{"formula": "Ag", "xc": "PBE", "electronic density of states near the Fermi level (within about 0.2 eV) [states/eV per atom]": 0.270, "mean Fermi velocity ⟨vF⟩ [10⁵ m/s]": 14.20, "Voigt–Reuss–Hill shear modulus [GPa]": 26.44, "Hill-averaged Young's modulus [GPa]": 72.18, "elastic tensor component C11 [GPa]": 103.9, "elastic tensor component C12 [GPa]": 81.74, "lab value": "shear modulus = 28 GPa (single crystal), Young's modulus = 82.7 GPa (isotropic), C11 = 122.2 GPa (single crystal), C12 = 93.4 GPa (single crystal, 293 K)"}